Computed values

Al₂Mg (space group Fddd), Ge at the Al position (next to 8 Al and 4 Mg), 1 out of 16 by SG4 → N(E) within ~0.4 eV of EF 0.419 states/eV per atom
Sn₄Au₃CaBa₂ (space group P-4m2), neutral Ca-on-Ba antisite defect, supercell of 30 atoms by WC → N(E) within ~0.4 eV of EF 0.507 states/eV per atom